First-principles data

| Crystal | Space group | Functional | Remark | Formation energy per atom [eV/atom] |
|---|---|---|---|---|
| rock-salt ZrO | - | GGA-PBEsol | - | -2.47 |
| tetragonal LiRu2Tl | I4/mmm | GGA-PBEsol | doubtful: it includes the strain energy of another functional's geometry | 0.49 |